With r²SCAN, we obtain for Y2RuB10 (space group #55) a shear modulus of 110 GPa, an elastic modulus of 276 GPa, a Poisson's ratio (μ) of 0.25, a D_calc of 4.79 g/cm³, a bulk modulus of elasticity of 186 GPa and a universal anisotropic index of 1.7.

Calculations on Pd5Ag4 (space group #139) with r²SCAN yield a shear modulus of 46.3 GPa, an elastic modulus of 126 GPa, a Poisson's ratio (μ) of 0.35, a D_calc of 11.2 g/cm³, a bulk modulus of elasticity of 144 GPa and a universal anisotropic index of 1.4.